DFT results

Calculations on a 2D form of orthorhombic WMoSe4 in Pmma, No. 51 (4 layers) with r²SCAN+rVV10 yield an ionization potential (IP) of 5.1 eV.

With LDA, we obtain for the (11-20) surface of rhombohedral AlBAs2 in R3m, No. 160 (9.1 Å film) an ionization potential (IP) of 5.1 eV.

Calculations on the (11-20) surface of trigonal Si3Ge2Sn in P3m1, No. 156 (4.0 Å film, hydrogen-capped) with r2SCAN yield an ionization potential (IP) of 5.1 eV.

With rVV10, we obtain for a slab cut parallel to the (110) plane of AlAs (about 8 Å thick, with Sb for the outermost As) an ionization potential (IP) of 4.8 eV.